First-principles data

MS2 predicts that SnGeSi4O12 (space group C2) (remark: doubtful: it includes the strain energy of another functional's geometry) has a mixing enthalpy with respect to C2 GeSi2O6 and C2 SnSi2O6 of 2.951 meV/atom.